Compound, Symmetry, Case, Method, Cell volume per atom [Å3/atom]
ordered Si2.5Ge0.5N4, Pm, "biaxial ε∥ = +1%, (001) plane", GFN1-xTB (tight binding), 11.7